DFT results

a shorted capacitor of polar (Pca21) Hf0.5Zr0.5O2 (001) between Ta-ended TaN(111) electrodes, 8 cation planes thick, ordered alloy, rock-salt TaN strained to fit the film, abrupt single-domain model, polarization counted from cubic fluorite, with 1/2 O removed for each outermost cation at its top interface, polarized toward the top interface by RPBE on r2SCAN+rVV10 geometries (remark: not checked against measurements; an electrode reconstructed; an electrode reconstructed in the reference capacitor) → change in the top electron barrier on going from the stoichiometric to the off-stoichiometric interface -1.17 eV
monoclinic HfO₂, (Mg_{Hf} + Sn_{Hf}) complex, charge -1, spin 1/2, about C1 symmetry, nucleus: Mg with 6 O at 2.01 to 2.25 Å, part of the defect, 2.17 Å from the atom with the most spin by DD-PBE0 on HSE06 geometries (remark: this charge is never the stable one; the isotropic part lacks core polarization) → ²⁵Mg Fermi contact term a_iso 1.98 MHz, anisotropic ²⁵Mg hyperfine coupling constant b (A∥ = a + 2b) -0.25 MHz
Ti₅Si₃ in P6₃/mcm, no. 193, Hᵢ, H at its preferred site, with 6 Ti in its coordination shell by DFT-r2SCAN → shortest H-Ti interatomic distance 2.27 angstrom, d(H–nearest ideal Ti site) 2.26 angstrom
cubic BN (F-43m) with Si/(Si+B) = 1.56% (1.3×10²¹ cm⁻³), without spin-orbit coupling, periodic arrangement of neutral dopant atoms, undoped bulk r2SCAN cell dimensions by HSE06 on r2SCAN geometries (remark: this method missed its lab check) → calculated band gap change of the undoped host at the same electron concentration in a jellium background -0.063 eV, optical effective mass m*_opt of the dopant-free host with as many extra electrons and a uniform neutralizing background 0.400 m0, unscreened plasma energy ħω_p of the undoped host at the same electron density in jellium 2.14 eV
AlSb in F-43m, in shear on (111) along [11-2], other stresses relaxed by HSE06 on r2SCAN geometries (remark: the same calculation in r2SCAN missed its lab check) → ideal shear strength τ_max (estimated at the strain where the r2SCAN stress peaks) 4.50 GPa
YF₃(010) slab with one more YF₃ unit, reaction Y(acac)* + 2 F* → YF2(acac)(g) at the added Y atom (originally bonded to 6 F), 1.66 nm² supercell by rev-vdW-DF2//r2SCAN+rVV10 (remark: not checked against measurements) → energy change on desorption of the etch product 2.58 eV
ordered In₀.₂₅Al₀.₇₅As in P4̄3m, no. 215, Nb_{In}, alloy with ordered site occupancies by DD-RSH-CAM → ZPL (e⁻ capture at q = +1) 1.65 eV, lattice relaxation energy for electron capture by the +1 charge state 0.16 eV, mean energy of the phonons coupled to electron capture by a center of charge +1 33 meV, lower bound to the Huang-Rhys S factor for electron capture at a centre in charge state +1 4.7, classical electron capture barrier for charge state +1 3.55 eV, emission maximum assuming radiative electron capture by a center of charge +1 1.49 eV
AlIr in Pm3̄m, no. 221, Br hopping between interstitial positions by DFT-r2SCAN (remark: not checked against measurements; the real crystal is probably full of vacancies, unlike this ideal one; the small cell strains the interstitial, raising its energy; the small cell strains the saddle, raising its energy; the path seems to pass a lower site, so the real barrier is higher) → migration barrier for 3D diffusion without ZPE correction 1.05 eV, migration energy for three-dimensional diffusion including zero-point energy 1.04 eV